Simulation summary

Formula  Symmetry  System  Method  C–As bond length at the defect (64-site supercell, single k-point) [Å]
zinc-blende gallium arsenide  F-43m, no. 216  complex of a substitutional C impurity at the As site and an As antisite on the Ga site, charge 0, C3v symmetry  PBEsol at r2SCAN's lattice  2.058